formula & system & theory & remark & result \\
\hline
an O vacancy near the interface of amorphous SiO2 on amorphous InGaZnO4 (model 2) & 5.5 Å into the amorphous InGaZnO4 from interface 2, at a site bonded to 3 Ga + 1 In & HSE06 hybrid DFT & one site in one model; one charge is only metastable; the glass itself may hold the carrier; not converged with the cell's size; this method missed its lab check & +1/0 CTL referenced to the VBM of amorphous InGaZnO$_{4}$ 2.78 eV; E$_{C}$ − E$_{t}$ (+1/0, a-InGaZnO$_{4}$) -0.16 eV; +1/0 CTL referenced to the VBM of amorphous SiO$_{2}$ 3.53 eV; E$_{C}$ − E$_{t}$ (+1/0, a-SiO$_{2}$) 3.94 eV \\
O vacancy with added S near the amorphous Al$_{2}$O$_{3}$/amorphous InGaZnO$_{4}$ interface & at a depth of 5.1 Å in amorphous Al$_{2}$O$_{3}$ from interface 1 & HSE06 hybrid DFT & one site in one model; one charge is only metastable; includes a wider rearrangement of the stack; this method missed its lab check & +4/+3 CTL referenced to the VBM of amorphous InGaZnO$_{4}$ 2.75 eV \\